{"compound": "Cu5As2O10", "space_group": "P-1", "method": "MACE-MPA-0 (machine-learned potential)", "E_form [eV per atom]": -0.9}
{"compound": "trigonal Ba3SrTaNbO9", "space_group": "P3m1", "method": "GGA-PBEsol", "E_form [eV per atom]": -3.0}
{"compound": "monoclinic ZnCd2Hg3S3Te3", "space_group": "Cm", "method": "DFT-LDA", "E_form [eV per atom]": -0.3}
{"compound": "BiBr", "space_group": "C2/m", "method": "r²SCAN", "remark": "doubtful: it includes the strain energy of another functional's geometry", "E_form [eV per atom]": -0.6}
{"compound": "Li2Mg", "space_group": "I4/mmm", "method": "GGA-PBE", "E_form [eV per atom]": 0.0}
{"compound": "orthorhombic ordered Hf0.5Ti0.5Si2", "space_group": "Amm2", "method": "PET-OMat-S (machine-learned potential)", "E_form [eV per atom]": -0.5}
{"compound": "monoclinic Mg6SeTe5", "space_group": "Cm", "method": "MACE-MPA-0+D3(BJ) (machine-learned potential)", "E_form [eV per atom]": -0.9}
{"compound": "rhombohedral ordered K0.5Li0.5TaO3", "space_group": "R3", "method": "GGA-PBEsol", "E_form [eV per atom]": -2.7}
{"compound": "zincblende Si0.5Ge0.5", "method": "GGA-PBEsol", "E_form [eV per atom]": 0.0}
{"compound": "monoclinic TiNbO4", "space_group": "P21/c", "method": "GGA-PBE", "E_form [eV per atom]": -2.8}
{"compound": "tetragonal SrCu2O2", "space_group": "I41/amd", "method": "GGA-PBEsol", "E_form [eV per atom]": -1.4}
{"compound": "orthorhombic Pb3CdSn2Te4Se2", "space_group": "Cmmm", "method": "r²SCAN", "remark": "doubtful: it includes the strain energy of another functional's geometry", "E_form [eV per atom]": -0.4}
{"compound": "trigonal ordered ScAl0.5Ga1.5As3", "space_group": "P31m", "method": "PET-MAD-S 1.6 (machine-learned potential)", "E_form [eV per atom]": -0.6}
{"compound": "rhombohedral GeSb2Se2Te2", "space_group": "R3m", "method": "DFT-LDA", "remark": "doubtful: it includes the strain energy of another functional's geometry", "E_form [eV per atom]": -0.1}
{"compound": "tetragonal CsTlClI", "space_group": "P4mm", "method": "PET-OMat-S+D3(BJ) (machine-learned potential)", "E_form [eV per atom]": -1.5}
{"compound": "trigonal ordered Si0.25Ge0.75", "space_group": "P3m1", "method": "rev-vdW-DF2", "E_form [eV per atom]": 0.0}
{"compound": "monoclinic HfPt2SSe5", "space_group": "Cm", "method": "vdW-DF-C09", "remark": "doubtful: it includes the strain energy of another functional's geometry", "E_form [eV per atom]": -0.7}
{"compound": "trigonal ordered HfSSe0.5Te0.5", "space_group": "P3m1", "method": "rVV10", "E_form [eV per atom]": -1.3}
{"compound": "tetragonal ordered Rb1.5K0.5SeBr6", "space_group": "P-4m2", "method": "PET-OMat-S (machine-learned potential)", "E_form [eV per atom]": -1.1}
{"compound": "InGa3Al2N6", "space_group": "Cm", "method": "WC", "E_form [eV per atom]": -0.9}
{"compound": "monoclinic Pt4Tl2Bi3I3", "space_group": "Cm", "method": "PBE+D3(BJ)", "E_form [eV per atom]": -0.3}
{"compound": "In4Ga4As4Bi3Sb", "space_group": "R3m", "method": "GGA-PBEsol", "E_form [eV per atom]": -0.1}
{"compound": "rhombohedral MgBi2TiO6", "space_group": "R-3", "method": "SevenNet-0 (machine-learned potential)", "E_form [eV per atom]": -2.1}
{"compound": "trigonal Pt9Ga2Sn", "space_group": "P-3m1", "method": "PET-OMat-S (machine-learned potential)", "E_form [eV per atom]": -0.4}